DFT results

DFT-r2SCAN predicts that the 193Ir nuclear gamma resonance (NGR) spectrum of SnZn₂Ir₄Zr (P4/mmm) has a nuclear quadrupole splitting of Ir of 2.35 mm/s, an EFG V_zz (Ir) of 15.2 ×10²¹ V/m² and an asymmetry parameter of the electric field gradient at Ir of 0.11.
DFT-r2SCAN predicts that the 197Au nuclear gamma resonance (NGR) spectrum of SnMnAu₂ (P4/mmm) has a nuclear quadrupole splitting of Au of -1.16 mm/s, an EFG V_zz (Au) of -10.9 ×10²¹ V/m² and an asymmetry parameter of the electric field gradient at Au of 0.00.
r2SCAN+rVV10 with HSE06 band edges predicts that an Ir₃Si₄(100) [Pnma]/TlBr(100) [Pm3̄m] Schottky contact (remark: this method failed a lab check: a barrier's change between two metals on one substrate) has an E_c − E_F at the interface of 0.13 eV.
DFT-HSE06 gives Li on Cd's site in CdO (Fm-3m) (remark: further charges may be stable) a (-1/+1) charge transition level above the VBM of 0.14 eV and a (-1/+1) charge transition level below the CBM of 0.76 eV.
r2SCAN + spin-orbit coupling gives RuNi₂Cr (Pmmn) a magnetic anisotropy constant K of 0.20 MJ/m³ and a magneto-crystalline anisotropy energy E_MCA of 0.059 meV per magnetic atom.
DFT-r2SCAN predicts that a-Fe₄₀Co₂₅B₃₅ (at.%) (remark: a learned potential made the glass; the density missed its lab check) has a mean coordination by solid-angle shells of 11.755 and a mean bond length by solid-angle shells of 2.358 Å.
r2SCAN+rVV10 shifted to the HSE06 gap predicts that PuCuFrSe₃ (Cmcm) has a n(589 nm) of 2.16.
DFT-HSE06 predicts that V on Ca's site in CaB2C2 (I4/mcm) has a (0/+1) charge transition level above the VBM of 0.29 eV and a (0/+1) charge transition level below the CBM of 0.71 eV.
DFT-r2SCAN gives BaGeB₂Se₆ (P1) an rms displacement of Ba along the a axis at 298 K of 0.123 Å, a r.m.s. amplitude of vibration of barium parallel to the b axis at 298 K of 0.137 Å, an rms displacement of Ba along c at 298 K of 0.134 Å, an rms displacement of Ge along the a axis at 298 K of 0.096 Å, a r.m.s. amplitude of vibration of germanium parallel to the b axis at 298 K of 0.094 Å and an rms displacement of Ge along c at 298 K of 0.087 Å.
r2SCAN + spin-orbit coupling gives Eu₂RbBr₅ (I4/mcm) an orbital magnetic moment of europium with spins along c of -0.017 μ_B and an orbital moment of Eu for a-axis magnetisation of -0.003 μ_B.
r2SCAN+rVV10 predicts that Tl2CrNp2S6 (C2/m) has a calculated E_g of 0.33 eV.
r2SCAN with HSE06 band edges gives S on F's site in YOF (P21/c) (in the growth that favours it most) (remark: further charges may be stable) a ΔH_f (E_F = E_VBM + E_g/2) of 1.01 eV.